Calculated properties

## ZnF$_{2}$(110) surface, reaction Zn(OH)* + F* → Zn vacancy + ZnF(OH)(g) at a top Zn atom (originally bonded to 5 F), 1.65 nm² surface cell
ωB97M-V//r2SCAN+rVV10 results
remark: not checked against measurements
desorption energy (E$_{des}$) of the etch product: 4.12 eV

## dissociation of adsorbed Al(CH$_{3}$)$_{2}$Cl into Al(CH$_{3}$)$_{2}$* and Cl* on the Al/Ni-terminated (110) surface of NiAl at an EtCp precoverage of 3.0 nm⁻², surface cell area 1.64 nm²
rev-vdW-DF2 results
remark: this method missed its lab check on clean surfaces' barriers; it may split as it lands; getting through the layer probably has a higher barrier
E$_{a}$ from the adsorbed reactant: 1.17 eV

## Sr-Sn co-doped h-BN-like GaN (12.5% Sr, 12.5% Sn of cation sites), constrained to be planar, fully relaxed Ga$_{36}$Sr$_{6}$Sn$_{6}$N$_{48}$ supercell, one special quasi-random structure
HSE06 on r2SCAN+rVV10 geometries results
remark: this method missed its lab check
theoretical VBM–CBM gap (counting any defect levels): 1.5 eV

## reaction Ru(Me-amd)2(CO)2* → Ru(Me-amd)2(CO)* + CO* on Ru(0001) precovered with 13.2 Al per nm², 1.59 nm² cell, Me-amd: N,N'-dimethylacetamidinate
rev-vdW-DF2 results
remark: the surface itself rearranges; the search may have missed a lower arrangement of the layer
transition-state Ru–C bond length for the bond being broken: 2.82 angstrom
ν‡ (magnitude of the imaginary frequency, fixed slab): 41 cm^-1
q$_{ads}$(TS), net Bader charge: -4.46 e
ΔZPE‡ (forward): -0.04 eV